* PtAl2 [Fm-3m], interstitial Cl, another low site, Cl takes a site of Al and pushes that atom out, Cl next to 4 Pt and 4 Al, host Al displaced off the lattice sites, 0.41 Å from the nearest ideal Al site: r²SCAN Cl vibrational energy ħω (lowest of three modes, frozen host lattice) 8 meV, second-lowest of the three local vibrational mode energies of Cl (host atoms fixed) 8 meV, energy of the highest of the three local vibrational modes of Cl in a frozen host lattice 31 meV
* exchange reaction C2H4O2 + [VO2(OH)2]⁻ ⇌ H2O + [VO2(C2H3O2)(OH)]⁻ in aq. solution, ligand, in any protonation state: acetate: PBE0-D3(BJ)/SMD//B3LYP-D4 with 12 explicit outer waters (remark: not checked against measurements, and ωB97M-V/SMD's mean absolute error on binding constants is 1.8 log units) logarithm of the equilibrium constant (log_10 K) at 25 °C -1.6